Calculated properties

An ordered alloy with Al on 1 of 6 Ga sites in GaN [P63mc] (wurtzite structure, neutral Ga5AlN6 cell of symmetry P31m, in tension along [0001], other stresses relaxed) was studied in DFT-r2SCAN (remark: on a coarse k-mesh that may miss the band edges), where its bandgap between the highest occupied and lowest unoccupied states at the maximum of the r2SCAN stress–strain curve (zero if the guest species contributes free carriers) equals 1.25 eV.

zirconium dioxide [P4_2/nmc] (tetragonal structure, in shear on (010) along [100], other stresses relaxed) was studied in DFT-r2SCAN (remark: on a k-mesh that may miss the band edges; past the first instability in r2SCAN), where its calculated band gap at 10.5% shear strain equals 4.06 eV, its calculated band gap at 14% shear strain equals 3.79 eV, its calculated band gap at 17.5% shear strain equals 3.57 eV, its calculated band gap at 19.5% shear strain equals 3.53 eV, its calculated band gap at 21% shear strain equals 3.54 eV and its calculated band gap at 21.9% shear strain equals 3.61 eV.